Within RPBE, Pd diffusion along the Σ7 (321)[-111] symmetric tilt grain boundary in fcc Au (remark: the same calculation in r2SCAN missed its lab check) is found to have a ΔE_sub of Pd relative to the most stable Pd state there of 0.00 eV, a ΔE(Pd_Au–V_Au) vs. the lowest-energy Pd configuration there of 0.25 eV and an energy penalty for Pd as an interstitial or interstitialcy relative to its most stable state there of 0.51 eV.